vdW-DF-cx run on bcc Cr finished: spin magnetic moment μS on the chromium atom = 0.70 Bohr magnetons [expt.: ordered moment 0.57 μB (bcc, for Cr, sinusoidal spin density wave)]